Simulation summary

## cubic antiperovskite Mg3SbN(100) slab
r2SCAN meta-GGA results
remark: may be polar
γ_surf: 1.2 J m-2